4H-SiC in P63mc, Zn on C's site, 4H polytype, hexagonal (h) C site, charge -1, 1 unpaired electron, no free-carrier scattering, 1e20 defects/cm³, averaged over directions by PBEsol (partly with r2SCAN force constants) + T-matrix and Boltzmann transport (remark: the same calculation in r2SCAN missed its lab check on dopants that give free carriers; the defect's scattering is probably a little low; leaves out scattering by the defect's spin or reorientation; rough, as its electronic state depends on the k-points; sensitive to a small gap between the defect's levels) => lattice thermal conductivity κL at 200 K 157 W/m-K, lattice thermal conductivity κL at 400 K 85.5 W/m-K, lattice thermal conductivity κL at 600 K 63.4 W/m-K